{"formula": "NiPdFe2", "sg": "P4/mmm, no. 123", "case": "in the unit cell of Fe2CoNi", "xc": "PBEsol", "spin polarisation near the Fermi level [%]": -63.60}
{"formula": "Cu3Ni3Co2", "sg": "P4mm, no. 99", "case": "-1% (110) biaxial strain", "xc": "PBEsol", "spin polarisation near the Fermi level [%]": -64.89, "mean in-plane stress, positive in tension [GPa]": -2.251}
{"formula": "Fe2KSb2", "sg": "I4/mmm, no. 139", "case": "in the unit cell of KFe2As2", "xc": "PBE", "spin polarisation near the Fermi level [%]": -21.50, "largest spin moment on one atom [μB]": 1.770}
{"formula": "NbErO4", "sg": "I-4m2, no. 119", "xc": "r2SCAN", "spin polarisation near the Fermi level [%]": -99.99, "largest spin moment on one atom [μB]": 2.932}
{"formula": "Co4Fe3Mn", "sg": "Cm, no. 8", "case": "+2.4% (001) biaxial strain", "xc": "PBEsol", "spin polarisation near the Fermi level [%]": -35.46, "largest spin moment on one atom [μB]": 2.701, "energy relative to the unstrained cell [meV/atom]": 13.54, "mean in-plane stress, positive in tension [GPa]": 8.084}
{"formula": "AlRuCe2O6", "sg": "P4/mmm, no. 123", "xc": "PBEsol", "spin polarisation near the Fermi level [%]": 84.79, "largest spin moment on one atom [μB]": 0.754}
{"formula": "Bi4Mn2CaSr", "sg": "P4mm, no. 99", "xc": "PBE", "remark": "not the ground state", "spin polarisation near the Fermi level [%]": -26.64, "largest spin moment on one atom [μB]": 3.779}
{"formula": "VNb2HfO8", "sg": "Cmmm, no. 65", "xc": "PBE", "spin polarisation near the Fermi level [%]": 65.88, "largest spin moment on one atom [μB]": 1.620}
{"formula": "FeNi", "sg": "P4/nmm, no. 129", "case": "-2% (110) biaxial strain", "xc": "PBE", "remark": "doubtful", "spin polarisation near the Fermi level [%]": -55.41}
{"formula": "CoFeMn", "sg": "I4mm, no. 107", "case": "under uniaxial strain of -1% in the [100] direction", "xc": "PBEsol", "remark": "doubtful", "spin polarisation near the Fermi level [%]": 45.67}
{"formula": "cubic Laves phase Co2Zr", "xc": "PBE", "remark": "doubtful", "spin polarisation near the Fermi level [%]": -2.63, "largest spin moment on one atom [μB]": 0.204}
{"formula": "VTaS2Se2", "case": "sheet", "xc": "PBEsol", "spin polarisation near the Fermi level [%]": 7.25, "largest spin moment on one atom [μB]": 0.848}
{"formula": "PtMnSb", "sg": "P4/nmm, no. 129", "xc": "LDA", "spin polarisation near the Fermi level [%]": 23.30, "largest spin moment on one atom [μB]": 3.708, "experiment": "PtMnSb (half-Heusler, F-43m): ordered moment = 4.02 μB (for Mn, spin moment only, XMCD sum rules)"}
{"formula": "RuTiSrBaO6", "sg": "P4mm, no. 99", "case": "-2.25% (110) biaxial strain, out-of-plane dimension fixed", "xc": "PBE", "remark": "doubtful", "spin polarisation near the Fermi level [%]": 8.59, "largest spin moment on one atom [μB]": 0.211, "energy relative to the unstrained cell [meV/atom]": 17.50}
{"formula": "Co8GeSi7", "sg": "Pm, no. 6", "xc": "PBE", "spin polarisation near the Fermi level [%]": -15.54, "largest spin moment on one atom [μB]": 0.359}
{"formula": "Cu5Ni4Co", "sg": "P-6m2, no. 187", "xc": "PBEsol", "spin polarisation near the Fermi level [%]": -24.35, "largest spin moment on one atom [μB]": 1.601}
{"formula": "VLuO3", "sg": "Pm-3m, no. 221", "case": "in the unit cell of PrVO3", "xc": "PBEsol", "remark": "doubtful", "spin polarisation near the Fermi level [%]": 24.85, "largest spin moment on one atom [μB]": 0.406, "experiment": "unstrained VLuO3 (distorted perovskite, Pnma): ordered moment = 1.18 μB (for V, 4.2 K, neutron diffraction)"}
{"formula": "FePt2Ni", "sg": "P4/mmm", "case": "+3% biaxial strain in the (110) plane, other dimensions held", "xc": "PBEsol", "spin polarisation near the Fermi level [%]": -53.27, "largest spin moment on one atom [μB]": 3.280, "energy relative to the unstrained cell [meV/atom]": 36.11, "mean in-plane stress, positive in tension [GPa]": 14.48}
{"formula": "Ni2Pd3CoFe2", "sg": "Pmmm, no. 47", "xc": "LDA", "spin polarisation near the Fermi level [%]": -54.63, "largest spin moment on one atom [μB]": 2.853}
{"formula": "Ti2RuHfO8", "sg": "P2, no. 3", "xc": "PBE", "remark": "doubtful: the average over energy may be far from the value at the Fermi level itself, and can even change the other way", "spin polarisation near the Fermi level [%]": -80.84}
{"formula": "Co8Si3Ge", "sg": "Pm", "xc": "PBEsol", "spin polarisation near the Fermi level [%]": -6.36, "largest spin moment on one atom [μB]": 0.326}
{"formula": "Nb2VTaS8", "case": "sheet, -1.2% equibiaxial in-plane strain", "xc": "WC", "remark": "doubtful", "spin polarisation near the Fermi level [%]": 24.29}
{"formula": "TiNbHf2O8", "sg": "P-42m, no. 111", "xc": "PBE", "remark": "doubtful", "spin polarisation near the Fermi level [%]": 50.42}
{"formula": "CoLaO2Te", "sg": "Pmm2, no. 25", "xc": "r2SCAN", "spin polarisation near the Fermi level [%]": -50.26, "largest spin moment on one atom [μB]": 2.326}